Calculated properties

When Al2SeO6 [Pnnm] is calculated with r2SCAN, the isochoric specific heat capacity (298 K) is 0.625 kJ/(kg K).

When holes in the valence band of BaLa2ZnS5 [I4/mcm] is calculated with r²SCAN with spin–orbit coupling, the maximum S²σ/τ at 300 K is 9.5 ×10¹⁰ W/(m K² s), the maximum S²σ/τ at 600 K is 23 ×10¹⁰ W/(m K² s) and the maximum S²σ/τ at 900 K is 31 ×10¹⁰ W/(m K² s).

We ran r2SCAN on layered perovskite strontium orthotitanate and found that its gravimetric heat capacity (T = 300 K) is 0.509 kJ/(kg K).

We ran r2SCAN on AlPSeS3 [P1] and found that its highest lattice vibrational frequency is 571 1/cm, its maximum ω_LO(Γ) is 567 1/cm, its phonon band centre is 268 1/cm, its first-moment Debye temperature is 515 K, its widest phononic band gap is 34 1/cm and its E_ZPE is 49.9 meV/atom.